| Formula | System | Theory | Remark | Result |
|---|---|---|---|---|
| Mn at the Σ3 (112)[1-10] symmetric tilt grain boundary in fcc Ir | one solute atom per 0.72 nm² | r²SCAN | this method missed its lab check | min E_seg vs. substitutional solute in bulk Ir (E_seg < 0: segregation favored) -0.06 eV |
| Cl at the Ir(111)/TiN(111) coincidence interface with N-terminated TiN | most stable interstitial site, one solute atom per 1.02 nm², matched at 16:13 surface cells, rotated by 13.9°, TiN strained by 0.8% and 0.8% | r²SCAN | not checked against measurements; an idealized interface, with no sites tried inside the TiN | segregation energy from substitutional solution in bulk iridium (negative when the solute is bound) -3.11 eV |
| Cu at the Ir/SiO2 coincidence phase boundary, (111) plane of Ir against the O-terminated (0001) plane of α-quartz SiO2 | one solute atom per 0.83 nm², matched at 13:4 surface cells, rotated by 13.9°, SiO2 strained by -0.4% and -0.4% | r²SCAN | not checked against measurements; an idealized interface, with no sites tried inside the SiO2; the partner has distorted | min E_seg vs. substitutional solute in bulk Ir (E_seg < 0: segregation favored) -0.94 eV |
| S at the coincidence interface of Ir(111) with cubic (3C) SiC(111) terminated by Si | substituting on the most open Ir site, one solute atom per 0.77 nm², matched at 4:3 surface cells, rotated by 30°, SiC strained by 1.9% and 1.9% | r²SCAN | not checked against measurements; an idealized interface, with no sites tried inside the SiC | segregation energy from substitutional solution in bulk iridium (negative when the solute is bound) -1.17 eV |
| O segregant at the Ta-terminated Ir(111)/WC-type TaN(0001) coincidence interface | one solute atom per 1.02 nm², matched at 16:13 surface cells, rotated by 13.9°, TaN strained by 2.7% and 2.7% | RPBE | not checked against measurements; an idealized interface, with no sites tried inside the TaN | min E_seg vs. substitutional solute in bulk Ir (E_seg < 0: segregation favored) -4.25 eV |